First-principles data

| compound | space group | system | functional | unit-cell edge length c [Å] | theoretical density [g/cm^3] | ⟨dNN⟩ [Å] | shortest Sb nearest-neighbour distance [Å] | largest Sb–ligand distance in the first coordination shell [Å] | (100) out-of-plane strain [%] |
|---|---|---|---|---|---|---|---|---|---|
| LuSb2O4Cl | P4/mmm | +1.6% biaxial strain in the (100) plane | DFT (r2SCAN) | 8.895 | 6.868 | 2.318 | 2.141 | 2.168 | -1.174 |